Calculated properties

Crystal; Case; Method; Remark; Result
gas-phase ligand-exchange reaction IrH(CO)4 + Al(CH3)3 → Ir(CH3)(CO)4 + AlH(CH3)2; -; ωB97M-V//ωB97X-D3(BJ); -; "Eckart tunneling correction factor for the highest transition state at 100 °C 1; Eckart tunneling correction factor for the highest transition state at 200 °C 1; Eckart tunneling correction factor for the highest transition state at 300 °C 1; Eckart tunneling correction factor for the highest transition state at 400 °C 1"
0.463 at.% Si-substituted Ge (Fd-3m, impurity density 2.0×10²⁰ cm⁻³); periodic array of neutral dopants, at the undoped r2SCAN lattice, no spin-orbit coupling, conduction band edge taken at L; LAK on r²SCAN geometries; not checked against measurements; "zone-folding-corrected conduction-band group velocity relative to the undoped band's, at the Fermi level that one electron per dopant would give 1; spectral weight of the unfolded conduction band at the level corresponding to one electron per dopant 100 %; silicon admixture in the conduction band at the level reached if each dopant gave one electron 0.4 %; wavefunction weight of the undoped conduction band on the replaced atom, at the nominal Fermi level for one electron per impurity atom 0.5 %"